Calculated properties

amorphous InGaZnO4, Zn atom (bonded to 4 O; 3.76 Å from the defect) at interstitial H (charge -1; as H on metal; nearest metals In at 1.9 Å, In at 1.9 Å, Ga at 2.8 Å, Ga at 2.8 Å and Zn at 3.2 Å) | HSE06 on r²SCAN geometries (remark: such values missed their lab check; a learned potential made the glass; usually not the lowest form at this charge; includes a lasting rearrangement of the glass) | nuclear quadrupole coupling constant C_Q of ⁶⁷Zn 33.8 MHz